DFT results

- B6Ni20Sn3 in Fm-3m, cubic: r2SCAN bulk modulus B 230 GPa
- Sc4As3Se in Cmmm: r²SCAN+rVV10 bulk modulus B 94 GPa
- B6MgNb2 in P6/mmm, hexagonal: r2SCAN bulk modulus B 226 GPa
- RuSb3Zr5 in P6_3/mcm, hexagonal: PBEsol bulk modulus B 123 GPa
- Ag9Ca2Mg3 in C222, orthorhombic: r2SCAN bulk modulus B 67 GPa
- Au5Cu7 in C2/m, monoclinic: r2SCAN bulk modulus B 157 GPa
- Ba4OZn in Cmcm, orthorhombic: r2SCAN bulk modulus B 13 GPa
- Ir3Ru4 in R-3m, rhombohedral: r2SCAN bulk modulus B 356 GPa
- Zr5Sn3Si in P63/mcm: r2SCAN bulk modulus B 117 GPa
- Ni3TmZn9 in C2/m, monoclinic: r2SCAN bulk modulus B 119 GPa
- FeIrZr in Imma, orthorhombic: r2SCAN bulk modulus B 198 GPa
- C3Y4 in I-43d, cubic: r2SCAN bulk modulus B 81 GPa
- AuO32Pd23Sr8 in I-4m2, tetragonal: r2SCAN bulk modulus B 172 GPa
- Ge64Pd in R-3m, rhombohedral: r2SCAN bulk modulus B 70 GPa
- AlFe2Mo in Fm-3m, cubic: r2SCAN bulk modulus B 158 GPa
- Cu5Pd5Y2 in Pmmm, orthorhombic: r2SCAN bulk modulus B 139 GPa